Simulation summary

CO substituting for N in freestanding monolayer h-BN was studied in r2SCAN+rVV10, where its q at EF = E_VBM + Eg/2 equals 0.00 e.
Within DFT (r2SCAN), Mn at the Σ19 (116)[1-10] symmetric tilt grain boundary in bcc Mo (substituting for Mo, 3.27 solute atoms per nm²) is found to have a d_min(Mn-Mo) of 2.43 Å, a QTAIM (Bader) atomic charge of the Mn solute of -0.21 e and a Δδn (normal expansion, relative to clean GB) of -0.24 Å.
Within DLPNO-CCSD(T)/CBS//B3LYP-D4 plus ωB97M-V/SMD solvation, the aqueous reaction of HF₂⁻ with [B(OH)₃-OSiH₃]⁻ (a cluster representing borosilicate glass) that breaks the B–O bond (3 further explicit waters, etchant at 1 mol/L, dissociative path) (remark: this method missed its lab check; continuum solvation is poor at so high a charge) is found to have a G_rel of the reactant complex (RC) at 25 °C, with the infinitely separated reactants set to zero of 22.9 kJ mol⁻¹, a Gibbs energy of the first transition state relative to the separated reactants (B-O breaks and H transfer, 25 °C) of 49.9 kJ/mol, a G_rel of the intermediate (bond cleaved without replacement, T = 25 °C, isolated reactants as zero) of 3.8 kJ mol⁻¹, a Gibbs free energy of TS2 (B–F bond formation) relative to the separated reactants at 25 °C of 38.1 kJ mol⁻¹ and a Gibbs energy ΔG of the post-reactive complex relative to the reactants at infinite separation (25 °C) of 4.8 kJ mol⁻¹.
the aqueous oxidation of the Si-Si bond of SiF-Si at a corner of a ten-atom cage cut from silicon and capped with H, as on a (111) face (a cluster model of silicon) by HO2⁻ (3 further explicit waters, etchant at 1 mol/L, multistep oxidation) was studied in r2SCAN-D4/SMD//B3LYP-D4 (remark: this method missed its lab check; the change with temperature is unreliable), where its log10 of the Eyring rate constant per bond (s⁻¹) at 80 °C and 1 M etchant equals 3.7.
Within RPBE//rev-vdW-DF2, the reaction SiF2I* → SiFI* + F* on Co/Si-terminated CoSi(100) (remark: no saddle was found on the path) is found to have a top of the proposed energy profile, referenced to the adsorbed reactant of 0.66 eV.
P21/c ZrO₂ (clamped to the polar phase's (011) plane at -1% biaxial strain, in its own lowest orientation) was studied in r2SCAN+rVV10, where its beta angle of the monoclinic unit cell equals 95.4 deg, its average volume per cation equals 36.07 Å^3 and its mean of the two in-plane normal stresses (positive in tension) equals 7.1 GPa.
Within DFT (r2SCAN), wurtzite AlN with Y on 8.33% of the cation sites ((0001) film at +1% biaxial strain, one quasi-random Al44Y4N48 cell, single domain) (remark: not checked against measurements) is found to have a C11 of 342 GPa, a C12 of 127 GPa, a C13 of 110 GPa, a C33 of 306 GPa and a C44 of 114 GPa.
A Ga atom (bonded to 4 O; to 5 O without the defect; 2.17 Å from the defect) at an O vacancy holding one H (charge +1; as H on metal; the missing O was bonded to 3 Ga; nearest metals Ga at 1.9 Å, Ga at 2.2 Å, Ga at 2.3 Å, Ga at 3.3 Å and Ga at 3.7 Å) in Ga₂O₃ (amorphous) was studied in LAK on r2SCAN geometries (remark: such values missed their lab check; a learned potential made the glass), where its ⁷¹Ga C_Q equals 23.4 MHz.
Within LC-ωPBE-D3(BJ)/SMD//B3LYP-D4, the aqueous cleavage of the Si-O bond of Si(OH)2-O in the ring Si(OH)2O(SiH2O)2 (a cluster model of strained SiO2) by HF2⁻ (3 further explicit waters, etchant at 1 mol/L, associative path) (remark: this method missed its lab check) is found to have an overall free-energy barrier ΔG‡ (25 °C, largest climb from the reactants or any earlier minimum) of 48.9 kJ mol⁻¹ and a log10 of the Eyring rate constant per bond (s⁻¹) at 25 °C and 1 M etchant of 4.2.
C-site Gd (GdC) in 4H-silicon carbide (#186) (on the 2a site with 4 Si neighbours at a mean 1.89 Å) was studied in DD-RSH-CAM (remark: this method missed its lab check; 4f levels left out), where its (+4/+3) thermodynamic transition level above the valence band edge equals 0.68 eV, its (+4/+3) thermodynamic transition level below the conduction band edge equals 2.66 eV, its (+3/+2) thermodynamic transition level above the valence band edge equals 1.37 eV, its (+3/+2) thermodynamic transition level below the conduction band edge equals 1.97 eV, its (+2/+1) thermodynamic transition level above the valence band edge equals 2.04 eV and its (+2/+1) thermodynamic transition level below the conduction band edge equals 1.30 eV.
Within a collision-limit estimate on ωB97M(2)//PBE0-D3(BJ) with Lindemann falloff, the gas-phase reaction CHCCCH → CHCCC + H (remark: not checked against measurements) is found to have a log10 of the upper limit to the rate constant in s⁻¹ at 300 °C in 100 Pa of N₂ of -33.4.
the gas-phase dissociative electron attachment e⁻ + WCp(NO) → WCp + NO⁻ was studied in B2GP-PLYP-D3(BJ)//ωB97X-D3(BJ) (remark: not checked against measurements; a ground state's spin is unsure; a structure keeps a stray imaginary mode), where its thermochemical threshold at 0 K equals 3.62 eV.
interstitial O near the interface of amorphous HfO2 on amorphous InGaZn4O7 (3.3 Å into the amorphous InGaZn4O7 from interface 1, bonded to 1 O + 2 Zn at charge 0, bonded to 1 Hf + 3 Zn at charge -2) was studied in hybrid DFT (HSE06) (remark: one site in one model; the defect moves or rebonds away from this site; its depth differs with its charge; this method missed its lab check), where its isotropic 17O hyperfine splitting constant of the atom bearing the most spin density, in the -1 charge state equals -47.0 MHz.
the dissociation of GeF₃(NH₂) into GeF₂(NH₂) and F in the gas phase was studied in PBE0-D3(BJ)//ωB97X-D3(BJ) (remark: not checked against measurements), where its dissociation energy at 0 K equals 5.16 eV.
the gas-phase ion-pair formation e⁻ + TeMeBr → TeBr⁻ + CH3⁺ + e⁻ was studied in ωB97M-V//ωB97X-D3(BJ) (remark: not checked against measurements), where its thermochemical threshold at 0 K equals 9.59 eV.
Within DFT-PBEsol, NdInO₃ with the ilmenite structure (stress-free) (remark: not checked against measurements; the ilmenite-type cell's phonons weren't tested) is found to have an E_rel (perovskite reference) of 380.4 meV per formula unit.